First-principles data

HSE06 (relaxed in HSE06) predicts that interstitial H in amorphous In-Sn-Zn oxide (In:Sn:Zn = 4:1:1) (remark: a learned potential made the glass; probably too shallow; leaves out levels buried in the valence band) has a standard deviation over sites of the filled Kohn-Sham level of H (charge -1) of 0.13 eV.